DFT results

fragmentation of a free PdI molecule into the Pd⁻ anion and atomic iodine upon electron capture by ωB97M-V//ωB97X-D3(BJ) (remark: not checked against measurements; includes a large, rough spin-orbit shift) -> thermodynamic threshold (T = 0 K) 1.68 eV
OH⁻ formation from MoO2(OH)2 by gas-phase DEA with loss of neutral MoO2(OH) by PBE0-D3(BJ)//ωB97X-D3(BJ) (remark: not checked against measurements) -> thermodynamic threshold (T = 0 K) 2.96 eV
gas-phase ion-pair formation e⁻ + BCl(OEt) → BCl⁻ + OEt⁺ (rearranged) + e⁻ by CCSD(T)//ωB97X-D3(BJ) (remark: not checked against measurements) -> thermodynamic threshold (T = 0 K) 10.48 eV
Cl⁻ formation from gaseous NbCl5 by electron-induced ion-pair dissociation, leaving NbCl4⁺ by ωB97M-V//ωB97X-D3(BJ) (remark: not checked against measurements) -> thermodynamic threshold (T = 0 K) 7.07 eV
gas-phase dissociative electron attachment e⁻ + Ir(Me-amd)(C2H4)2 → Ir(C2H4)2 + Me-amd⁻, Me-amd: N,N'-dimethylacetamidinato by r2SCAN-D4//ωB97X-D3(BJ) (remark: not checked against measurements) -> thermodynamic threshold (T = 0 K) 1.81 eV
the gas-phase dissociative electron attachment e⁻ + Ta(NEt)Cl3 → Ta(NEt)Cl2 + Cl⁻ by B2GP-PLYP-D3(BJ)//ωB97X-D3(BJ) (remark: not checked against measurements) -> thermodynamic threshold (T = 0 K) 1.48 eV
gas-phase dissociative ionization e⁻ + MoCl(OEt) → MoCl⁺ + OEt + 2 e⁻ by ωB97M-V//ωB97X-D3(BJ) (remark: not checked against measurements; a structure keeps a stray imaginary mode) -> thermodynamic threshold (T = 0 K) 11.50 eV
gas-phase dissociative attachment (e + In(OAc)3 → OAc + In(OAc)2⁻) by ωB97M-V//ωB97X-D3(BJ) (remark: not checked against measurements) -> thermodynamic threshold (T = 0 K) 1.61 eV
gas-phase dissociative electron attachment e⁻ + Cu(acac)(PH3) → Cu(PH3)⁻ (as loosely held pieces) + acac, acac: acetylacetonato by PBE0-D3(BJ)//ωB97X-D3(BJ) (remark: not checked against measurements) -> thermodynamic threshold (T = 0 K) 3.37 eV
gas-phase dissociative ionization e⁻ + NHSiMe3 → SiMe3⁺ + NH + 2 e⁻, parent molecule: trimethylsilylaminyl radical by CCSD(T)//ωB97X-D3(BJ) (remark: not checked against measurements) -> thermodynamic threshold (T = 0 K) 10.15 eV
gas-phase ion-pair formation e⁻ + SbMe2(NHMe) → SbMe2⁻ + NHMe⁺ (rearranged) + e⁻ by CCSD(T)//ωB97X-D3(BJ) (remark: not checked against measurements) -> thermodynamic threshold (T = 0 K) 7.60 eV
the gas-phase dissociative ionization e⁻ + Co(C2Me2)(CO)(NO) → Co(C2Me2)(CO)⁺ + NO + 2 e⁻, C2Me2: 2-butyne by B2GP-PLYP-D3(BJ)//ωB97X-D3(BJ) (remark: not checked against measurements) -> thermodynamic threshold (T = 0 K) 7.76 eV
gas-phase dissociative ionization e⁻ + Ru(EtCp)Me(CO)2 → Ru(EtCp)(CO)2⁺ (rearranged) + CH3 + 2 e⁻ by B2GP-PLYP-D3(BJ)//ωB97X-D3(BJ) (remark: not checked against measurements) -> thermodynamic threshold (T = 0 K) 9.03 eV
gas-phase dissociative ionization e⁻ + Mo(MeCp) → Mo + MeCp⁺ + 2 e⁻ by ωB97M-V//ωB97X-D3(BJ) (remark: not checked against measurements; a ground state's spin is unsure) -> thermodynamic threshold (T = 0 K) 10.24 eV
gas-phase dissociative ionization e⁻ + SiMe2(NMe2)2 → SiMe(NMe2)2⁺ + CH3 + 2 e⁻ by B2GP-PLYP-D3(BJ)//ωB97X-D3(BJ) (remark: not checked against measurements) -> thermodynamic threshold (T = 0 K) 8.88 eV
NH2⁺ + SnH2 + 2e⁻ fragmentation channel of gas-phase SnH2(NH2) under electron impact by r2SCAN-D4//ωB97X-D3(BJ) (remark: not checked against measurements) -> thermodynamic threshold (T = 0 K) 13.23 eV
the gas-phase dissociative ionization e⁻ + AlMeEt → AlMe + C2H5⁺ + 2 e⁻ by ωB97M-V//ωB97X-D3(BJ) (remark: not checked against measurements) -> thermodynamic threshold (T = 0 K) 9.51 eV
gas-phase dissociative ionization e⁻ + nHexNH2 → CH3CH2CH2CH2CH2CHNH2 + H⁺ + 2 e⁻, parent molecule: hexylamine by r2SCAN-D4//ωB97X-D3(BJ) -> thermodynamic threshold (T = 0 K) 17.25 eV
dissociative ionization of gas-phase RuH(PF3)2 by electron impact to give Ru(PF3)2⁺ + H + 2e⁻ by PBE0-D3(BJ)//ωB97X-D3(BJ) (remark: not checked against measurements) -> thermodynamic threshold (T = 0 K) 9.88 eV
Cl⁻ formation from gaseous NbFCl3 by electron-induced ion-pair dissociation, leaving NbFCl2⁺ by PBE0-D3(BJ)//ωB97X-D3(BJ) (remark: not checked against measurements) -> thermodynamic threshold (T = 0 K) 8.74 eV
the gas-phase dissociative electron attachment e⁻ + HfCp2H → HfCpH + Cp⁻ by B2GP-PLYP-D3(BJ)//ωB97X-D3(BJ) (remark: not checked against measurements; a ground state's spin is unsure; a structure keeps a stray imaginary mode) -> thermodynamic threshold (T = 0 K) 3.24 eV
ionizing electron–PH2(SH) collision in the gas phase that yields the PH2 cation, a neutral SH fragment and 2 free electrons by B2GP-PLYP-D3(BJ)//ωB97X-D3(BJ) (remark: not checked against measurements) -> thermodynamic threshold (T = 0 K) 12.50 eV
SiCl2⁻ formation by DEA to SiCl2·THF with loss of THF in the gas phase, thf: tetrahydrofuran by B2GP-PLYP-D3(BJ)//ωB97X-D3(BJ) (remark: not checked against measurements) -> thermodynamic threshold (T = 0 K) -0.32 eV
F⁻ formation from gaseous MoFCl by electron-induced ion-pair dissociation, leaving MoCl⁺ by r2SCAN-D4//ωB97X-D3(BJ) (remark: not checked against measurements) -> thermodynamic threshold (T = 0 K) 10.15 eV